{"formula": "reaction RuO(Cp)* → Ru(Cp)* + O* on Ru(10-15)", "xc": "optB88-vdW//rev-vdW-DF2", "remark": "this method puts whole depositions too far uphill", "reaction energy (each species adsorbed separately) [eV]": -0.74}
{"formula": "the reaction Mo(CO)(NO)* → Mo(NO)* + CO* on Mo(111)", "xc": "RPBE//rev-vdW-DF2", "remark": "this method puts whole depositions too far uphill", "reaction energy (each species adsorbed separately) [eV]": 0.16}